GGA-PBEsol predicts that tetragonal CsRbFCl (P4/mmm, #123) has a mean electron effective mass of 0.46 m_e.
DFT-LDA gives tetragonal KLaTi2O6 (P4/mmm, #123) (uniaxial strain ε = +1.5% along [100]) a lattice constant c of 7.716 Å, a density of 5.301 g/cm³, a mean distance to the nearest neighbour of 2.077 Å, a shortest distance from K to its first shell of neighbours of 2.740 Å, a longest distance from K to its first shell of neighbours of 2.862 Å and a mean transverse strain of -0.337 %.
CHGNet 0.3.0 (machine-learned potential) gives trigonal WTi3CN3 (P3m1, #156) (uniaxial strain ε = +0.5% along [11-20]) an energy relative to the unstrained cell of 0.173 meV/atom and a uniaxial stress, positive in tension of 1.159 GPa.
PBE+U gives tetragonal Ca2VSeO6 (I4/m, #87) a volume of 12 Å³/atom.
PBE+D3(BJ) gives WMoSe4 (P-6m2) (on the lattice of WMoS4) a lowest optical phonon at the zone centre (negative if imaginary) of 48.81 cm⁻¹.
GGA-PBEsol predicts that MgTaNbO6 (P42nm) (+1.5% biaxial strain in the (001) plane) has a volume of 12 Å³/atom.
GGA-PBE gives ZrFe6Ga6 (Immm) a largest spin moment on one atom of 1.930 μB.
DFT-LDA predicts that TaNbCN (P-6m2) (+2% biaxial strain in the (0001) plane, other dimensions held) has a density of states within about 0.2 eV of the Fermi level of 0.519 states/eV per atom.
SevenNet-l3i5 (machine-learned potential) predicts that cubic PtAg3 (Pm-3m, #221) (ε_biax = +2.25% in the (001) plane, all other strains zero) (remark: without LO-TO splitting) has a highest zone-center phonon frequency of 150 cm-1.
GGA-PBEsol predicts that tetragonal Hf4N3 (I4/mmm, #139) has a density of states within about 0.2 eV of the Fermi level of 0.426 states/eV per atom.
PBE+D3(BJ) gives hexagonal ordered Mo0.5W0.5SSe (P-6m2, #187) a lattice constant a of 3.211 Å, a lattice constant c of 12.45 Å, a density of 7.495 g/cm³, a mean distance to the nearest neighbour of 2.468 Å, a shortest distance from Mo to its first shell of neighbours of 2.515 Å and a longest distance from Mo to its first shell of neighbours of 2.515 Å.
mBJ gives tetragonal ordered Hf0.5Zr0.5GeO4 (I-4, #82) (remark: doubtful) a hole mass (harmonic mean over directions) of 1.681 m_e.
GGA-PBE predicts that rhombohedral GaScO3 (R3c, #161) (remark: doubtful) has a hole mass (harmonic mean over directions) of 2.012 m_e.
GFN1-xTB (tight binding) gives 21R-SiC (R3m) (+1.5% uniaxial strain along [0001]) a hole mass (harmonic mean over directions) of 1.042 m_e. In the lab, unstrained SiC (6H, P63mc) shows a hole mass of 1 m_e (single overall value).
HSE06@PBE gives trigonal ordered In0.5Al0.5N (P3m1, #156) (+1% equibiaxial strain in (11-20)) a calculated band gap of 1.9 eV. When In0.5Al0.5N (alloy, wurtzite, P63mc) is measured, the optical gap is 2.56 eV (film, sputtered on sapphire, degenerate n-type 10^20-10^21 cm-3, Burstein-Moss shifted).
rSCAN predicts that a 2D sheet of ZrSn3S8 (under an in-plane biaxial strain of +2.4%) has a hole mass (harmonic mean over directions) of 0.425 m_e.